Computed values

Ru [P6_3/mmc], substitutional-interstitial Mo-N pair (Mo on the Ru site), 96 atoms in the defect-free supercell / RPBE on rescaled r²SCAN geometries (remark: not checked against measurements; only an order of magnitude, with no vibrational entropy) / log₁₀ K_pair at 100 °C (dilute-limit equilibrium ratio of pair concentration to the product of isolated-solute concentrations, all per host atom) 6.1 / log₁₀ K_pair at 400 °C (dilute-limit equilibrium ratio of pair concentration to the product of isolated-solute concentrations, all per host atom) 3.7
Mo [Im-3m], substitutional-interstitial Mg-O pair (Mg on the Mo site), 108 atoms in the defect-free supercell / RPBE on rescaled r²SCAN geometries (remark: not checked against measurements; the interaction reaches far, so further shells and periodic images may matter; only an order of magnitude, with no vibrational entropy) / log₁₀ K_pair at 100 °C (dilute-limit equilibrium ratio of pair concentration to the product of isolated-solute concentrations, all per host atom) 15.5 / log₁₀ K_pair at 400 °C (dilute-limit equilibrium ratio of pair concentration to the product of isolated-solute concentrations, all per host atom) 8.7
Ir [Fm-3m], F-O pair (both atoms off-center substitutionals on Ir sites), 108 atoms in the defect-free supercell / r2SCAN (remark: not checked against measurements; may include binding to the vacancies beside the guests; the two sharing one site, which wasn't tried, may be lower; the interaction reaches far, so further shells and periodic images may matter; only an order of magnitude, with no vibrational entropy) / log₁₀ K_pair at 100 °C (dilute-limit equilibrium ratio of pair concentration to the product of isolated-solute concentrations, all per host atom) 20.0 / log₁₀ K_pair at 400 °C (dilute-limit equilibrium ratio of pair concentration to the product of isolated-solute concentrations, all per host atom) 11.1
Cu [Fm-3m], Mo_Cu–Ti_Cu defect pair, 108 atoms in the defect-free supercell / r2SCAN (remark: not checked against measurements; the interaction reaches far, so further shells and periodic images may matter; only an order of magnitude, with no vibrational entropy) / log₁₀ K_pair at 100 °C (dilute-limit equilibrium ratio of pair concentration to the product of isolated-solute concentrations, all per host atom) 7.5 / log₁₀ K_pair at 400 °C (dilute-limit equilibrium ratio of pair concentration to the product of isolated-solute concentrations, all per host atom) 4.6
W [Im-3m], interstitial C paired with interstitial O, 108 atoms in the defect-free supercell / PBEsol on rescaled r²SCAN geometries (remark: not checked against measurements; the interaction reaches far, so further shells and periodic images may matter; only an order of magnitude, with no vibrational entropy) / log₁₀ K_pair at 100 °C (dilute-limit equilibrium ratio of pair concentration to the product of isolated-solute concentrations, all per host atom) 6.8 / log₁₀ K_pair at 400 °C (dilute-limit equilibrium ratio of pair concentration to the product of isolated-solute concentrations, all per host atom) 3.9
Co [Fm-3m], Ti-N pair (Ti on Co's site and interstitial N), 108-site supercell / RPBE on rescaled r²SCAN geometries (remark: not checked against measurements; only an order of magnitude, with no vibrational entropy) / log₁₀ K_pair at 100 °C (dilute-limit equilibrium ratio of pair concentration to the product of isolated-solute concentrations, all per host atom) 5.8 / log₁₀ K_pair at 400 °C (dilute-limit equilibrium ratio of pair concentration to the product of isolated-solute concentrations, all per host atom) 3.6
CuAl2 [I4/mcm], Ru-O pair (Ru on Cu's site and interstitial O), θ phase structure, 96-site supercell / r2SCAN (remark: not checked against measurements; may not be converged with the k-mesh; only an order of magnitude, with no vibrational entropy) / log₁₀ K_pair at 100 °C (dilute-limit equilibrium ratio of pair concentration to the product of isolated-solute concentrations, all per host atom) 3.1 / log₁₀ K_pair at 400 °C (dilute-limit equilibrium ratio of pair concentration to the product of isolated-solute concentrations, all per host atom) 2.3